{"compound": "SrTiO3", "space_group": "P4/mmm", "system": "Bi substituting for Ti, under -0.75% of biaxial strain in the (001) plane, 1 in 8", "method": "MACE-MPA-0+D3(BJ) (machine-learned potential)", "substitutional energy [eV]": 8.69}
{"compound": "VMoN2", "space_group": "P-6m2", "method": "DFT (PBEsol)", "average DOS within approximately ±0.4 eV of the Fermi level [states/eV per atom]": 0.478}
{"compound": "Nb8C3N3", "space_group": "C222", "method": "DFT (LDA)", "average bond length from C to its 6 closest atoms [Å]": 2.178}
{"compound": "Cs2TlInI4", "space_group": "P2/m", "method": "DFT (PBE)", "volume [Å^3/atom]": 52.2}
{"compound": "Sb4PTe5", "system": "2D slab, far pair", "method": "DFT (PBE)", "remark": "doubtful", "workfunction [eV]": 5.13}
{"compound": "Fe2SbAsS2", "space_group": "P-1", "method": "WC", "electron band mass [m_0]": 1.30}
{"compound": "Ti3Ta5C4", "space_group": "P3m1", "system": "point defect Zr_Ti (site 3 of 3), 16.7% Zr", "method": "DFT (PBE)", "average DOS within approximately ±0.4 eV of the Fermi level [states/eV per atom]": 0.620}
{"compound": "Cu2TlSe2", "space_group": "I4/mmm", "system": "(100) surface, 3.8 Å film", "method": "DFT (PBE)", "calculated energy band gap [eV]": 0.00}
{"compound": "In2GaAlN4", "space_group": "Cm", "method": "HSE06@PBE", "calculated energy band gap [eV]": 1.77}
{"compound": "In2GaAl3P3N3", "space_group": "Cm", "method": "DFT (PBEsol)", "remark": "doubtful: it includes the strain energy of another functional's geometry", "E_f [eV/atom]": -0.49}
{"compound": "TiSi(010) slab", "space_group": "Cmmm", "system": "10.3 Å film", "method": "DFT (r2SCAN)", "workfunction [eV]": 3.63}
{"compound": "CoCu3(001) slab", "space_group": "C2/c", "system": "3.5 Å film", "method": "DFT (PBEsol)", "net magnetic moment μ [μB/atom]": 0.46}
{"compound": "YScAl2N4", "space_group": "Pmmm", "method": "DFT (PBE)", "electron band mass [m_0]": 0.24}
{"compound": "NiAs-type ScTe", "system": "point defect S_Te, under +1% of biaxial strain in the (0001) plane, 25% S", "method": "DFT (PBE)", "average DOS within approximately ±0.4 eV of the Fermi level [states/eV per atom]": 0.762}
{"compound": "CuAu-ordered Ga2AsP", "space_group": "P-4m2", "method": "GFN1-xTB (tight binding)", "shear modulus (VRH average) [GPa]": 33.56, "isotropic Young's modulus in the Voigt–Reuss–Hill (VRH) scheme [GPa]": 85.45, "formation energy referenced to the F-43m phases of GaP and GaAs [meV/atom]": -20.53, "Poisson's ratio from the Hill-averaged bulk and shear moduli": 0.273, "aggregate compressional wave velocity V_P [km/s]": 4.946, "polycrystalline shear wave velocity [km/s]": 2.764}
{"compound": "CsAuO", "space_group": "Cmcm", "method": "HSE06@PBE", "calculated minimum direct energy gap [eV]": 2.575}